Calculated properties

Compound  Symmetry  System  Functional  Remark  Result
Zn3BN3  P63/m  -  r²SCAN  -  E_form -0.37 eV per atom
Ti4NbC4N  I4/m  -  r²SCAN  -  density 5.62 g/cc; formation energy with respect to competing phases 27 meV/atom; energy of cohesion 7.16 eV per atom; density of states at the Fermi level 0.30 per eV per atom
Fe5Al8  R-3m  (10-113) surface, slab: large  r²SCAN  -  ΔE_F* (r2SCAN) -1.59 eV
Ba7Ti4O15  I4/mmm  -  HSE06  -  theoretical bandgap 3.21 eV
TiTcSi  P-62m  (10-10) surface plane  LDA  -  workfunction 4.56 eV
ZrFeCo  Imma  (121) surface plane  r²SCAN  -  workfunction 3.97 eV
CoVO3  P-1  -  r2SCAN+U  -  density 5.21 g/cc; formation energy with respect to competing phases 15 meV/atom
KLi5Nb6O12  P-3m1  -  HSE06  -  theoretical bandgap 2.38 eV
LuWO4Cl  P-1  (010) surface plane  r²SCAN  perhaps lowered by a distortion  surface formation energy 0.50 J m-2
AgHg(BF4)F6  R-3  (0001) surface plane  r2SCAN+rVV10  -  semi-local DFT ionization potential (IP) 10.78 eV; semilocal EA 9.20 eV
Na3SrTa4O12  Im-3  -  r²SCAN  -  rigidity modulus 109 GPa; tensile modulus 263 GPa
Ta4N3  R-3m  (10-11) surface  r²SCAN  -  workfunction 4.47 eV